Computed values

Ni3In4 (C2/m), (110) surface, 3.9 Å film; HISS; calculated band gap 0.0 eV
NbRbS3 (#36), (010) facet, 6.1 Å thick film; HSEsol; calculated band gap 0.9 eV
CdMgO6Zn4, slab model of the (100) surface, ~13 Å thick ({001} of the parent tetragonal lattice); HSE06; calculated band gap 2.3 eV
Pd4ScSn2Y (#166), (11-20) facet, 6.9 Å thick film; LDA; calculated band gap 0.0 eV
Sc3Ag2Ga4 (C2/m), (001) surface, 14.5 Å film; HSE06; calculated band gap 0.0 eV
GePt5 (#12); HSE06; calculated band gap 0.0 eV
N2PW3 (#155); HSE06; calculated band gap 0.0 eV
Ca8Y (#139); HSE06; calculated band gap 0.0 eV
AlSiO3 (P-31m); HSE06; calculated band gap 5.2 eV
C4NbW3 (#42); HSE06; calculated band gap 0.0 eV
Au2I4RbTl (#23), (010) facet, 12.8 Å thick film; r2SCAN+rVV10; calculated band gap 2.9 eV
FInO3Se (#2), (100) facet, 8.2 Å thick film; HSE06; calculated band gap 4.6 eV
Fe2MnNi (#156), (11-20) facet, 3.7 Å thick film; HSE06; calculated band gap 0.0 eV
Ti2AgCu3 (P3m1), (11-20) surface, 8.1 Å film; r2SCAN; calculated band gap 0.0 eV
Y2BiTe (R-3m), (11-20) surface, 6.6 Å film; AM05; calculated band gap 0.0 eV
Nb2Ru3Y (#123), (110) facet, 4.4 Å thick film; HSE06; calculated band gap 0.0 eV
IrMoO6Ru (#156), (11-20) facet, 6.9 Å thick film; r2SCAN+rVV10 (remark: doubtful); calculated band gap 0.0 eV
AsB3Ga2InSb5 (#25); BEEF-vdW; calculated band gap 0.0 eV
Au2Bi2Sn (#11); HSE06; calculated band gap 0.0 eV
AlB2-type Si2U, (11-20) facet, 8.0 Å thick film; HSE06; calculated band gap 0.0 eV
Co2Cu6NiPt (#6); HSE06 (remark: doubtful: the cell isn't fully relaxed); calculated band gap 0.0 eV
GaSe2Y3 (#71), (010) facet, 8.6 Å thick film; HSE06; calculated band gap 0.0 eV
Au3Cu (#59); HSE06; calculated band gap 0.0 eV [lab value: Au3Cu (ordered L1_2, Pm-3m): band gap = 0 eV (metallic, no gap)]
Al2Au5Zn2 (#12), (001) facet, 20.7 Å thick film; HSE12s; calculated band gap 0.0 eV